Computed values

Crystal  Case  Method  Rh-N distance (bond that the reaction breaks) [Å]  Rh-N Mayer bond order (bond that the reaction breaks)  Si-Si distance (bond that the reaction breaks) [Å]  Si-Si Mayer bond order (bond that the reaction breaks)  Rh-Si distance (bond that the reaction forms) [Å]  Rh-Si Mayer bond order (bond that the reaction forms)
transition state of the gas-phase silylation Rh(Me-amd)(CO)2 + Si2H6 → Rh(SiH3)(CO)2 + SiH3N(C(CH3)(NCH3))(CH3)  singlet path, step 2 of 2; Me-amd: N,N'-dimethylacetamidinate  ωB97X-D3(BJ)  2.20  0.62  3.25  0.05  2.32  0.92